LaMo<sub>3</sub>N<sub>5</sub> (P1); DFT (r2SCAN); net moment: 0.00 μB per atom